Relaxed structures from a DFT study of these cases:
- an O vacancy with added F near the interface of amorphous La2O3 on amorphous SiO2
- an O vacancy near the interface of amorphous La2O3 on amorphous SiO2

They can include metastable forms and reference structures, such as a clean host or a free molecule. Learned potentials proposed many of the starting structures, and made any amorphous part.

A periodic cell (FLa36O123Si35, net moment 1 μB), relaxed in r2SCAN:
195
Lattice="11 0 0 0 11 0 0 0 26.0342" pbc="T T T"
O 4.565 5.758 0.023
Si 1.357 3.883 0.068
La 4.884 10.436 0.07
O 5.736 8.086 0.263
O 0.931 8.18 0.358
La 1.329 0.858 0.47
O 7.398 10.834 0.572
O 9.965 0.422 0.808
La 8.702 2.974 0.769
O 2.725 3.334 0.826
O 0.109 3.288 0.911
La 10.314 6.418 0.924
O 2.999 10.435 1.091
La 2.796 6.996 1.398
O 6.106 3.228 1.523
O 8.758 4.961 2.188
La 7.244 8.949 2.42
O 5.374 10.527 2.436
O 0.881 6.075 2.615
O 9.518 8.28 2.595
O 8.604 2.01 2.837
La 6.441 5.268 2.797
O 1.307 0.947 2.927
O 4.078 5.681 2.943
La 10.057 0.029 3.286
La 2.688 3.77 3.314
La 6.37 1.477 3.435
O 2.706 8.265 3.386
La 3.107 10.582 3.492
O 6.402 7.465 3.991
O 4.109 2.234 4.113
La 9.621 3.868 4.232
La 0.181 7.561 4.248
O 7.901 10.277 4.319
O 6.971 3.971 4.544
O 1.002 3.592 4.894
O 0.372 9.857 4.911
O 10.089 1.614 5.046
La 4.015 7.134 4.959
O 10.072 5.714 5.635
O 3.581 4.922 5.659
O 6.274 1.318 5.805
La 1.208 1.45 5.848
O 3.026 10.649 5.943
La 7.454 8.572 6.008
O 1.824 7.344 6.104
La 5.305 3.417 6.151
La 8.46 0.994 6.511
La 1.423 5.097 6.739
O 5.272 8.163 6.833
La 1.248 9.393 7.092
O 9.24 8.06 7.412
O 8.748 3.138 7.525
La 4.826 10.574 7.614
O 10.6 0.244 7.715
O 1.518 2.8 7.745
O 7.377 10.242 7.673
La 8.834 5.694 7.777
O 6.295 4.988 8.021
O 4.969 2.05 8.288
O 10.901 5.232 8.598
O 2.725 10.159 8.631
La 4.918 6.759 8.914
O 2.89 5.489 8.972
La 9.305 9.732 9.134
La 10.54 2.761 9.159
La 7.018 2.971 9.219
La 3.158 2.989 9.416
O 5.01 9.05 9.798
O 8.807 1.371 9.978
O 8.59 4.475 10.107
La 1.037 6.05 10.422
O 0.221 8.637 10.44
O 1.093 3.688 10.752
La 2.807 9.96 10.841
O 2.626 1.282 10.97
O 5.891 6.512 11.168
F 3.019 7.38 11.293
O 8.496 9.899 11.406
O 6.49 2.458 11.534
O 4.117 3.83 11.598
La 6.389 8.816 11.587
La 8.03 5.394 12.04
La 8.482 1.162 12.195
Si 5.367 3.183 12.431
O 4.897 10.56 12.367
La 1.954 2.642 12.627
La 10.253 8.767 12.584
O 10.663 6.273 12.653
La 4.304 6.053 12.874
O 10.981 1.445 12.951
O 1.556 9.671 13.049
O 8.838 3.418 13.204
O 5.993 4.437 13.239
O 1.958 5.105 13.209
O 8.172 7.62 13.337
O 4.622 2.075 13.402
Si 4.766 0.462 13.676
Si 0.572 5.646 13.844
O 5.675 7.728 13.883
O 9.497 10.673 14.001
O 3.364 0.162 14.439
Si 10.587 0.781 14.394
Si 2.054 10.193 14.478
O 6.121 0.314 14.597
Si 7.133 7.757 14.58
Si 9.451 3.504 14.682
O 10.777 4.474 14.658
O 0.939 6.831 14.949
O 0.892 0.136 15.156
O 9.932 2.043 15.241
O 3.529 6.372 15.446
O 2.49 8.906 15.383
O 7.364 9.132 15.42
O 8.295 4.095 15.679
O 7.421 6.578 15.668
Si 2.219 7.373 15.769
Si 6.71 10.515 15.89
O 5.649 4.767 16.19
Si 7.255 5.137 16.351
Si 4.244 5.423 16.62
O 7.806 0.398 16.694
O 5.451 10.246 16.88
O 3.119 4.309 16.964
O 2.089 7.333 17.385
O 0.979 2.888 17.733
O 7.617 5.17 17.948
O 4.486 6.409 17.881
Si 8.287 1.155 18.031
O 9.898 1.336 18.108
O 7.57 2.601 18.17
Si 2.382 3.543 18.187
Si 3.34 7.433 18.428
Si 5.195 9.889 18.427
O 3.924 8.915 18.534
O 3.413 2.393 18.65
Si 10.76 2.548 18.753
O 9.77 3.83 18.912
Si 8.147 3.949 18.873
O 6.539 9.179 19.038
O 4.845 0.241 19.25
O 7.867 0.369 19.372
O 1.957 4.554 19.39
Si 3.774 1.309 19.791
O 2.872 6.947 19.87
Si 7.603 9.929 20.014
O 0.377 2.168 20.212
O 2.438 0.53 20.268
O 9.044 9.217 20.254
O 7.62 4.068 20.398
Si 2.509 5.534 20.551
O 4.412 2.155 21.022
Si 1.11 1.004 21.083
O 3.846 4.811 21.092
O 0.324 8.2 21.228
O 0.052 10.799 21.179
Si 10.256 9.41 21.339
O 6.808 10.125 21.401
O 1.488 5.925 21.756
Si 4.403 3.526 21.877
Si 7.46 3.81 21.98
Si 1.331 7.476 22.277
O 2.854 8.089 22.269
O 5.886 3.863 22.378
O 1.642 1.544 22.517
O 8.015 2.349 22.454
O 8.171 4.987 22.809
O 9.546 9.411 22.78
Si 6.295 10.082 22.901
O 4.745 9.679 23.12
O 3.505 3.327 23.212
Si 3.865 8.355 23.482
O 6.377 0.548 23.58
O 7.164 9.018 23.749
Si 2.455 2.178 23.775
O 4.898 7.172 23.837
O 0.816 7.751 23.781
Si 7.568 1.642 23.86
O 8.988 7.118 24.022
Si 8.746 8.694 23.959
Si 8.321 5.653 24.275
O 8.805 0.834 24.548
O 1.352 2.969 24.685
O 3.365 1.308 24.789
O 0.955 10.323 24.753
O 7.009 2.714 24.897
O 3.037 8.651 24.859
O 6.87 5.923 24.991
Si 1.328 8.809 24.974
O 9.231 4.877 25.309
Si 5.537 6.809 25.315
O 9.166 9.294 25.398
La 4.88 3.477 25.701
O 1.374 5.46 25.929
Si 8.833 10.831 25.875

A periodic cell (FLa36O123Si35, charge +2, net moment 1 μB), relaxed in r2SCAN:
195
Lattice="11 0 0 0 11 0 0 0 26.0342" pbc="T T T"
La 4.928 10.516 0.017
O 4.709 5.826 0.255
O 0.934 8.2 0.337
O 5.809 8.181 0.268
La 1.36 0.876 0.388
O 7.437 10.899 0.582
O 2.777 3.363 0.701
O 9.994 0.478 0.819
La 8.75 3.007 0.77
La 10.32 6.444 0.843
O 0.189 3.365 0.916
O 3.024 10.46 1.062
La 2.799 7.115 1.372
O 6.034 3.241 1.504
O 8.737 4.955 2.191
La 7.311 9.022 2.395
O 5.377 10.661 2.426
O 0.939 6.111 2.523
O 9.511 8.212 2.486
La 6.324 5.338 2.682
O 1.377 1.05 2.922
O 8.59 2.068 2.906
La 2.35 3.938 3.078
O 3.965 5.654 3.152
La 10.139 0.151 3.291
O 2.724 8.366 3.334
La 6.405 1.594 3.36
La 3.157 10.606 3.411
O 6.365 7.512 3.891
La 0.113 7.538 4.189
La 9.422 4.041 4.314
O 8.037 10.276 4.328
O 6.821 3.984 4.445
O 3.555 2.617 4.572
O 0.886 4.079 4.915
O 0.278 9.8 4.904
O 10.255 1.769 5.016
La 4.082 7.283 4.959
O 9.4 6.176 5.51
La 1.479 1.767 5.619
O 6.252 1.356 5.692
La 7.653 8.4 5.948
O 1.708 7.431 6.043
O 3.058 10.728 5.967
La 5.24 3.492 6.139
La 8.501 0.984 6.332
O 3.958 5.511 6.468
O 5.479 8.238 6.723
La 1.636 5.251 6.901
La 1.353 9.543 6.972
O 8.778 3.072 7.518
La 5.042 10.595 7.499
O 7.471 10.336 7.553
O 1.71 2.858 7.66
O 10.677 0.267 7.812
La 8.784 5.625 7.86
O 8.785 7.91 7.994
O 6.34 4.922 8.108
O 5.057 2.008 8.272
O 10.962 5.21 8.563
O 3.071 9.354 8.575
La 4.857 6.69 8.653
La 10.661 2.599 9.001
La 7.085 2.916 9.24
O 2.894 5.459 9.162
La 9.306 9.863 9.194
La 3.257 2.964 9.415
O 4.981 9.168 9.691
O 8.914 1.357 10.044
O 8.543 4.586 10.162
La 1.022 5.899 10.504
O 0.204 8.83 10.56
O 1.083 3.582 10.697
O 2.516 1.172 10.783
La 2.596 9.873 10.872
O 5.907 6.578 11.13
F 2.931 7.412 11.423
O 8.389 9.807 11.404
O 6.488 2.377 11.544
O 4.103 3.747 11.6
La 6.264 8.81 11.649
La 8.505 1.135 12.245
La 7.992 5.323 12.154
Si 5.355 3.099 12.432
O 4.683 10.44 12.414
La 1.935 2.557 12.568
O 10.58 6.241 12.659
La 10.228 8.77 12.676
La 4.276 6.001 12.832
O 0.008 1.401 13.037
O 1.875 5.044 13.112
O 1.517 9.701 13.093
O 8.828 3.349 13.239
O 5.968 4.371 13.221
O 8.106 7.609 13.289
O 4.583 1.99 13.373
Si 4.684 0.385 13.707
Si 0.526 5.604 13.826
O 5.634 7.682 13.871
O 9.468 10.659 14.021
O 3.297 0.181 14.527
Si 10.575 0.74 14.473
Si 2.022 10.165 14.546
O 6.081 0.215 14.552
Si 7.097 7.719 14.57
Si 9.44 3.458 14.725
O 10.751 4.444 14.667
O 0.935 6.802 14.891
O 0.829 0.038 15.257
O 9.919 2.007 15.294
O 3.506 6.302 15.398
O 2.506 8.848 15.364
O 7.349 9.086 15.409
O 7.416 6.517 15.615
O 8.269 4.051 15.688
Si 2.213 7.316 15.742
Si 6.689 10.472 15.883
O 5.631 4.729 16.168
Si 7.229 5.099 16.353
Si 4.223 5.381 16.601
O 7.776 0.391 16.657
O 5.442 10.201 16.876
O 3.098 4.274 16.951
O 2.071 7.277 17.352
O 0.954 2.872 17.715
O 4.471 6.39 17.84
O 7.588 5.144 17.944
Si 8.261 1.129 18.014
O 9.87 1.317 18.083
O 7.539 2.57 18.183
Si 2.363 3.509 18.177
Si 3.321 7.405 18.401
Si 5.178 9.851 18.428
O 3.894 8.89 18.507
O 3.396 2.357 18.629
Si 10.735 2.526 18.733
O 9.742 3.805 18.905
Si 8.121 3.924 18.875
O 6.511 9.129 19.053
O 4.84 0.21 19.242
O 7.857 0.309 19.336
O 1.954 4.516 19.39
Si 3.767 1.282 19.773
O 2.855 6.925 19.844
Si 7.595 9.883 20.006
O 0.362 2.14 20.185
O 2.434 0.501 20.253
O 9.034 9.17 20.264
O 7.595 4.066 20.401
Si 2.514 5.51 20.532
Si 1.097 0.977 21.048
O 4.407 2.14 21.003
O 3.872 4.808 21.058
O 0.358 8.185 21.214
O 0.039 10.775 21.158
Si 10.266 9.376 21.323
O 6.813 10.113 21.402
Si 4.404 3.517 21.844
O 1.512 5.904 21.756
Si 7.448 3.822 21.982
Si 1.363 7.458 22.259
O 2.9 8.049 22.287
O 5.874 3.839 22.405
O 1.632 1.525 22.482
O 8.025 2.373 22.47
O 8.136 5.023 22.809
O 9.587 9.371 22.784
Si 6.333 10.052 22.907
O 3.487 3.337 23.178
O 4.79 9.637 23.178
Si 3.887 8.322 23.515
O 6.428 0.515 23.607
Si 2.448 2.174 23.717
O 7.202 8.975 23.742
O 0.837 7.753 23.763
Si 7.597 1.645 23.864
O 4.878 7.119 23.941
Si 8.786 8.689 23.976
O 9.035 7.112 24.125
Si 8.332 5.65 24.282
O 8.857 0.871 24.55
O 1.326 2.956 24.629
O 3.36 1.31 24.742
O 0.957 10.332 24.736
O 7.027 2.696 24.925
O 3.04 8.659 24.875
Si 1.335 8.817 24.941
O 6.897 5.923 25.042
O 9.245 4.832 25.287
Si 5.599 6.854 25.397
O 9.188 9.334 25.406
La 4.915 3.556 25.591
O 1.432 5.496 25.846
Si 8.87 10.872 25.873
Si 1.39 3.917 25.998

A periodic cell (FLa36O123Si35, charge +1), relaxed in r2SCAN:
195
Lattice="11 0 0 0 11 0 0 0 26.0342" pbc="T T T"
La 4.903 10.504 0.102
O 4.674 5.845 0.239
O 5.81 8.184 0.292
La 1.338 0.924 0.389
O 0.913 8.225 0.356
O 7.408 10.915 0.602
O 2.719 3.423 0.71
O 9.967 0.514 0.809
La 8.7 3.061 0.771
O 0.123 3.388 0.893
La 10.26 6.503 0.887
O 2.982 10.502 1.1
La 2.751 7.066 1.402
O 5.94 3.27 1.509
O 8.657 5.02 2.173
O 9.559 8.298 2.521
La 7.312 9.066 2.474
O 5.348 10.642 2.462
O 0.836 6.121 2.578
La 6.226 5.391 2.71
O 1.328 1.19 2.854
O 8.516 2.095 2.863
La 2.342 3.891 3.123
O 3.893 5.674 3.154
La 10.12 0.242 3.262
O 2.585 8.344 3.318
La 6.319 1.647 3.357
La 3.029 10.613 3.475
O 6.33 7.555 3.906
La 0.23 7.692 4.175
La 9.367 4.143 4.302
O 6.766 4.033 4.436
O 8.142 10.238 4.395
O 3.504 2.486 4.581
O 0.645 10.12 4.834
O 0.871 4.047 4.948
O 10.153 1.861 4.964
La 4.061 7.446 5.055
O 9.36 6.227 5.504
O 6.282 1.412 5.64
La 1.309 1.816 5.632
O 3.49 9.974 5.837
La 7.708 8.328 5.992
O 1.662 7.497 6.119
La 5.222 3.497 6.182
La 8.462 0.991 6.332
O 3.974 5.528 6.419
O 5.588 8.089 6.843
La 1.692 5.278 6.964
La 1.487 9.67 6.998
O 8.8 3.08 7.514
O 1.724 2.858 7.639
O 7.534 10.289 7.561
La 5.08 10.445 7.593
O 10.682 0.333 7.669
La 8.821 5.597 7.883
O 6.428 4.847 8.039
O 8.85 7.88 8.032
O 5.153 1.982 8.248
O 10.975 5.105 8.598
O 2.872 10.832 8.599
La 4.955 6.585 8.7
La 10.642 2.623 8.983
O 2.807 5.821 9.067
La 9.392 9.866 9.143
La 7.086 2.898 9.249
La 3.158 2.221 9.394
O 4.901 8.944 9.678
O 8.937 1.32 10.012
O 8.572 4.556 10.184
La 1.11 5.747 10.535
O 0.303 8.851 10.457
O 1.18 3.408 10.679
La 2.679 9.76 10.786
O 5.975 6.467 11.135
O 2.602 0.976 11.22
O 8.454 9.759 11.332
O 4.121 3.619 11.45
O 6.494 2.24 11.515
F 2.922 7.342 11.544
La 6.297 8.751 11.536
La 8.523 1.073 12.208
La 8.012 5.298 12.166
Si 5.344 3.011 12.34
O 4.818 10.383 12.388
La 10.284 8.737 12.59
La 1.96 2.524 12.68
O 10.599 6.21 12.666
La 4.33 5.933 12.825
O 10.972 1.372 13.008
O 5.966 4.277 13.143
O 1.893 5.015 13.12
O 1.53 9.611 13.062
O 8.813 3.294 13.236
O 8.156 7.609 13.273
O 4.591 1.949 13.353
Si 4.726 0.341 13.662
Si 0.537 5.566 13.829
O 5.673 7.608 13.845
O 9.495 10.58 14.006
Si 10.58 0.688 14.439
O 3.34 0.095 14.472
Si 7.132 7.7 14.537
Si 2.043 10.113 14.492
O 6.1 0.219 14.562
O 10.766 4.378 14.642
Si 9.445 3.399 14.709
O 0.934 6.739 14.923
O 0.874 0.029 15.199
O 9.922 1.947 15.285
O 3.52 6.283 15.398
O 2.496 8.815 15.363
O 7.332 9.056 15.411
O 7.474 6.487 15.576
O 8.292 4.01 15.691
Si 2.217 7.284 15.738
Si 6.699 10.457 15.876
O 5.653 4.734 16.147
Si 7.26 5.083 16.329
Si 4.246 5.376 16.598
O 7.798 0.363 16.658
O 5.459 10.209 16.887
O 3.129 4.263 16.963
O 2.084 7.25 17.353
O 0.956 2.886 17.709
O 4.49 6.385 17.841
O 7.598 5.137 17.927
Si 8.27 1.119 18.005
O 9.879 1.314 18.087
O 7.546 2.562 18.175
Si 2.363 3.52 18.183
Si 3.334 7.399 18.393
Si 5.177 9.855 18.43
O 3.896 8.89 18.491
O 3.377 2.36 18.656
Si 10.739 2.53 18.727
O 9.742 3.804 18.903
Si 8.122 3.92 18.865
O 6.499 9.134 19.078
O 4.825 0.21 19.249
O 7.858 0.313 19.334
O 1.94 4.542 19.38
Si 3.758 1.28 19.791
O 2.869 6.94 19.845
Si 7.582 9.899 20.023
O 0.371 2.151 20.179
O 2.43 0.499 20.283
O 9.017 9.179 20.287
O 7.593 4.07 20.39
Si 2.507 5.528 20.528
O 4.406 2.14 21.015
O 3.862 4.81 21.037
Si 1.088 0.991 21.061
O 0.337 8.203 21.235
O 0.023 10.794 21.162
Si 10.249 9.396 21.344
O 6.801 10.155 21.414
Si 4.394 3.528 21.839
O 1.508 5.925 21.753
Si 7.439 3.843 21.976
Si 1.349 7.475 22.277
O 2.881 8.072 22.296
O 5.864 3.863 22.39
O 1.606 1.556 22.491
O 8.011 2.397 22.476
O 8.123 5.048 22.798
O 9.568 9.413 22.801
Si 6.298 10.104 22.914
O 3.465 3.37 23.164
O 4.757 9.675 23.16
Si 3.867 8.361 23.525
O 6.376 0.572 23.599
Si 2.418 2.223 23.723
O 0.826 7.766 23.78
O 7.173 9.04 23.759
Si 7.561 1.678 23.87
O 4.868 7.165 23.944
Si 8.753 8.731 23.985
O 8.989 7.153 24.095
Si 8.308 5.683 24.273
O 8.807 0.88 24.55
O 1.297 3.025 24.616
O 0.938 10.349 24.739
O 3.325 1.369 24.756
O 7 2.739 24.923
O 3.025 8.689 24.888
O 6.868 5.94 25.024
Si 1.318 8.837 24.963
O 9.229 4.882 25.28
Si 5.579 6.875 25.402
O 9.162 9.356 25.421
La 4.864 3.569 25.601
O 1.362 5.544 25.869
Si 8.834 10.896 25.885
Si 1.33 3.964 26.006

A periodic cell (FLa36O123Si35, charge +3), relaxed in r2SCAN:
195
Lattice="11 0 0 0 11 0 0 0 26.0342" pbc="T T T"
La 1.378 0.873 0.349
O 4.719 5.82 0.257
O 0.944 8.212 0.326
O 5.817 8.173 0.276
O 7.465 10.884 0.587
La 8.79 3.002 0.74
O 2.795 3.378 0.683
O 10.022 0.465 0.808
La 10.333 6.466 0.831
O 0.21 3.367 0.926
O 3.058 10.459 1.007
La 2.803 7.124 1.34
O 6.038 3.258 1.491
O 8.755 4.978 2.173
La 7.321 9.04 2.409
O 5.409 10.677 2.413
O 0.944 6.125 2.517
O 9.546 8.293 2.507
La 6.337 5.359 2.628
O 1.384 1.03 2.899
O 8.619 2.064 2.884
La 2.374 3.973 3.05
O 3.991 5.671 3.163
La 10.167 0.119 3.266
La 6.433 1.633 3.3
O 2.713 8.368 3.314
La 3.181 10.604 3.336
O 6.374 7.521 3.915
La 0.142 7.576 4.195
La 9.451 4.066 4.262
O 6.862 4.001 4.401
O 8.044 10.261 4.368
O 3.585 2.643 4.558
O 0.921 4.099 4.904
La 4.087 7.318 4.935
O 10.296 1.795 4.986
O 0.268 9.818 4.966
O 9.406 6.189 5.529
La 1.518 1.779 5.555
O 6.285 1.365 5.672
O 3.1 10.715 5.843
La 7.654 8.371 5.958
La 5.287 3.566 6.089
O 1.728 7.441 6.05
La 8.612 0.951 6.303
O 3.976 5.537 6.477
O 5.463 8.266 6.755
La 1.634 5.242 6.896
La 1.451 9.551 7.001
La 5.143 10.851 7.134
O 1.716 2.82 7.647
O 8.819 3.016 7.557
O 7.471 10.399 7.577
O 10.676 0.204 7.854
La 8.803 5.606 7.85
O 6.368 4.873 8.034
O 8.699 7.887 8.05
O 5.062 2.053 8.2
O 10.968 5.187 8.564
La 4.833 6.582 8.554
O 3.333 10.008 8.708
O 2.989 8.568 8.89
La 10.697 2.533 9.003
La 7.109 2.876 9.222
O 2.902 5.37 9.168
La 9.255 9.853 9.232
La 3.237 2.883 9.423
O 8.933 1.338 10.088
O 8.467 4.616 10.182
La 1.027 5.842 10.511
O 0.105 8.932 10.647
O 1.049 3.575 10.723
O 2.405 1.182 10.837
La 2.316 9.858 10.921
O 5.68 6.853 11.068
O 6.497 2.375 11.533
O 8.341 9.804 11.486
O 4.088 3.738 11.595
F 2.726 7.423 11.61
La 6.314 8.816 11.948
La 8.061 5.282 12.202
La 8.526 1.145 12.282
O 4.646 10.454 12.334
Si 5.361 3.109 12.411
La 1.918 2.554 12.612
O 10.535 6.211 12.679
La 4.21 6.005 12.826
La 10.181 8.756 12.781
O 10.995 1.393 13.089
O 1.839 5.024 13.142
O 5.973 4.411 13.157
O 1.421 9.696 13.166
O 8.846 3.353 13.287
O 4.62 1.995 13.374
O 8.06 7.595 13.365
Si 4.663 0.379 13.654
Si 0.499 5.606 13.853
O 5.621 7.625 13.98
O 9.46 10.659 14.09
O 6.056 0.106 14.49
O 3.27 0.189 14.464
Si 10.572 0.742 14.534
Si 1.999 10.174 14.588
O 10.72 4.479 14.735
Si 7.083 7.671 14.687
Si 9.435 3.462 14.789
O 0.912 6.845 14.87
O 0.834 0.058 15.323
O 9.925 2.016 15.345
O 3.466 6.288 15.387
O 2.524 8.858 15.378
O 7.338 9.061 15.476
O 8.231 4.012 15.729
O 7.45 6.486 15.706
Si 2.196 7.325 15.742
Si 6.659 10.463 15.888
O 5.602 4.728 16.157
Si 7.198 5.059 16.408
O 7.737 0.421 16.62
Si 4.191 5.375 16.598
O 5.412 10.22 16.881
O 3.073 4.265 16.952
O 2.043 7.276 17.347
O 0.925 2.88 17.718
O 4.447 6.396 17.822
Si 8.238 1.115 18.002
O 7.532 5.108 17.994
O 9.846 1.311 18.07
O 7.504 2.544 18.211
Si 2.346 3.492 18.181
Si 3.296 7.407 18.395
Si 5.157 9.847 18.435
O 3.866 8.893 18.495
O 3.375 2.326 18.607
Si 10.709 2.514 18.735
O 9.707 3.784 18.925
Si 8.087 3.89 18.913
O 6.484 9.101 19.047
O 4.833 0.2 19.26
O 7.849 0.258 19.3
O 1.966 4.488 19.409
Si 3.755 1.276 19.773
O 2.834 6.919 19.835
Si 7.588 9.843 19.99
O 0.344 2.121 20.179
O 2.428 0.494 20.263
O 9.028 9.133 20.252
O 7.556 4.039 20.432
Si 2.524 5.502 20.533
Si 1.082 0.963 21.045
O 4.394 2.156 20.988
O 3.905 4.833 21.051
O 0.029 10.755 21.142
O 0.361 8.166 21.205
Si 10.264 9.352 21.307
O 6.821 10.092 21.394
Si 4.397 3.526 21.838
O 1.523 5.886 21.761
Si 7.431 3.8 22.011
Si 1.368 7.443 22.251
O 2.909 8.029 22.28
O 1.605 1.521 22.48
O 8.023 2.354 22.482
O 5.858 3.81 22.454
O 8.124 5.005 22.826
O 9.588 9.355 22.771
Si 6.345 10.027 22.897
O 3.449 3.363 23.153
O 4.801 9.618 23.178
Si 3.897 8.3 23.506
O 6.439 0.485 23.612
Si 2.434 2.185 23.696
O 7.211 8.955 23.743
O 0.842 7.745 23.755
Si 7.605 1.617 23.87
O 4.895 7.103 23.941
Si 8.797 8.674 23.967
O 9.049 7.099 24.121
Si 8.344 5.641 24.287
O 8.874 0.852 24.549
O 1.317 2.957 24.629
O 3.368 1.331 24.713
O 0.976 10.329 24.711
O 7.036 2.66 24.941
O 3.05 8.637 24.866
Si 1.346 8.813 24.921
O 6.917 5.916 25.067
O 9.268 4.828 25.287
Si 5.612 6.848 25.4
O 9.207 9.315 25.399
La 4.922 3.556 25.547
O 1.432 5.503 25.845
Si 8.895 10.853 25.868
Si 1.398 3.922 25.992
La 4.965 10.511 26.003

A periodic cell (FLa36O123Si35, charge -1), relaxed in r2SCAN:
195
Lattice="11 0 0 0 11 0 0 0 26.0342" pbc="T T T"
Si 1.361 3.896 0.06
La 4.909 10.419 0.112
O 5.724 8.072 0.266
O 0.937 8.194 0.362
La 1.344 0.87 0.466
O 7.407 10.828 0.585
O 9.975 0.428 0.797
La 8.712 2.988 0.786
O 2.724 3.337 0.819
O 0.112 3.296 0.893
La 10.318 6.429 0.952
O 3.01 10.449 1.09
La 2.809 7.009 1.407
O 6.115 3.236 1.51
O 8.773 4.949 2.203
La 7.258 8.957 2.512
O 5.381 10.524 2.459
O 0.896 6.098 2.63
O 9.524 8.244 2.568
O 8.595 2.005 2.838
La 6.445 5.291 2.795
O 1.304 0.97 2.883
O 4.083 5.677 2.926
La 10.085 0.045 3.278
La 2.661 3.784 3.33
La 6.349 1.514 3.42
O 2.773 8.276 3.369
La 3.08 10.59 3.52
O 6.43 7.444 4.021
O 4.099 2.242 4.091
La 9.578 3.857 4.293
La 0.146 7.556 4.271
O 7.965 10.205 4.404
O 6.945 3.996 4.525
O 0.443 9.871 4.84
O 0.977 3.614 4.913
O 10.104 1.595 5.024
La 4.029 7.139 4.965
O 3.576 4.918 5.637
O 9.996 5.752 5.631
O 6.351 1.382 5.749
La 1.226 1.434 5.892
O 3.038 10.706 5.941
O 1.824 7.332 6.066
La 7.552 8.501 6.119
La 5.294 3.405 6.154
La 8.487 0.938 6.489
La 1.444 5.102 6.745
O 5.277 8.141 6.833
La 1.083 9.325 7.1
O 9.614 8.298 7.281
O 8.791 3.129 7.487
La 4.758 10.481 7.632
O 10.675 0.388 7.691
O 1.581 2.823 7.741
O 7.386 10.209 7.669
La 8.848 5.661 7.82
O 6.273 4.881 8.008
O 4.966 1.984 8.269
O 10.905 5.213 8.587
O 2.651 10.006 8.591
La 4.98 6.746 8.9
O 2.889 5.478 8.977
La 10.575 2.695 9.113
La 7.039 2.892 9.173
La 9.309 9.749 9.197
La 3.204 2.997 9.408
O 4.953 9.032 9.789
O 8.835 1.323 9.961
O 8.59 4.403 10.074
La 1.037 5.99 10.433
O 0.249 8.832 10.47
O 1.103 3.676 10.743
La 2.7 9.91 10.813
O 2.599 1.261 10.915
O 5.831 6.492 11.183
F 2.931 7.368 11.379
O 6.485 2.446 11.508
La 6.373 8.799 11.549
O 8.464 9.935 11.458
O 4.109 3.813 11.604
La 8.018 5.41 11.961
La 8.494 1.178 12.194
Si 5.373 3.171 12.421
O 4.867 10.53 12.37
La 1.972 2.605 12.601
La 10.226 8.765 12.587
O 10.692 6.269 12.656
La 4.295 6.036 12.883
O 10.98 1.458 12.968
O 1.529 9.681 13.081
O 8.841 3.447 13.198
O 5.995 4.419 13.235
O 1.953 5.05 13.257
O 8.163 7.591 13.342
O 4.628 2.056 13.387
Si 4.754 0.442 13.665
Si 0.573 5.638 13.861
O 5.662 7.717 13.895
O 9.491 10.688 14.023
O 3.352 0.175 14.449
Si 10.58 0.797 14.409
Si 2.038 10.21 14.497
O 6.104 0.301 14.599
Si 7.123 7.743 14.575
Si 9.434 3.524 14.682
O 10.743 4.512 14.703
O 0.946 6.839 14.953
O 0.886 0.163 15.183
O 9.917 2.064 15.246
O 2.478 8.931 15.418
O 7.368 9.122 15.414
O 3.527 6.395 15.463
O 8.264 4.085 15.686
O 7.407 6.582 15.688
Si 2.214 7.391 15.777
Si 6.706 10.501 15.879
O 5.632 4.769 16.202
Si 7.239 5.137 16.354
Si 4.233 5.439 16.628
O 7.798 0.392 16.687
O 5.458 10.222 16.884
O 3.103 4.329 16.973
O 2.079 7.341 17.396
O 0.976 2.891 17.735
O 4.479 6.416 17.897
Si 8.283 1.151 18.017
O 7.602 5.165 17.954
O 9.894 1.334 18.097
O 7.564 2.594 18.169
Si 2.375 3.551 18.19
Si 3.33 7.441 18.437
Si 5.195 9.887 18.432
O 3.412 2.402 18.643
O 3.917 8.922 18.552
Si 10.752 2.546 18.746
O 9.762 3.826 18.907
Si 8.139 3.943 18.871
O 6.529 9.175 19.061
O 4.846 0.25 19.238
O 7.871 0.363 19.36
O 1.949 4.55 19.404
Si 3.777 1.318 19.783
O 2.856 6.952 19.875
Si 7.603 9.934 20.021
O 0.366 2.16 20.207
O 2.442 0.541 20.262
O 9.042 9.216 20.257
O 7.619 4.058 20.399
Si 2.508 5.536 20.557
O 4.421 2.166 21.009
Si 1.111 1.005 21.079
O 3.858 4.823 21.079
O 0.313 8.189 21.235
O 0.066 10.788 21.169
Si 10.256 9.408 21.342
O 6.819 10.157 21.409
O 1.492 5.923 21.768
Si 4.409 3.536 21.868
Si 7.465 3.804 21.983
Si 1.328 7.475 22.286
O 2.846 8.097 22.267
O 5.889 3.868 22.376
O 1.638 1.553 22.508
O 8.014 2.34 22.452
O 8.182 4.978 22.808
O 9.544 9.43 22.779
Si 6.289 10.102 22.904
O 4.739 9.69 23.093
O 3.498 3.34 23.191
Si 3.863 8.369 23.477
O 6.362 0.565 23.588
Si 2.454 2.193 23.766
O 4.902 7.189 23.822
O 0.815 7.752 23.787
O 7.16 9.039 23.75
Si 7.567 1.645 23.867
O 8.973 7.129 23.982
Si 8.741 8.705 23.956
Si 8.321 5.663 24.27
O 8.797 0.821 24.544
O 1.353 2.992 24.668
O 0.958 10.329 24.738
O 3.367 1.325 24.774
O 7.023 2.729 24.895
O 3.038 8.659 24.853
O 6.865 5.93 24.971
Si 1.33 8.818 24.977
O 9.231 4.903 25.312
Si 5.529 6.808 25.303
O 9.171 9.293 25.394
La 4.878 3.471 25.708
O 1.377 5.473 25.931
Si 8.836 10.828 25.881
O 4.55 5.751 26.023
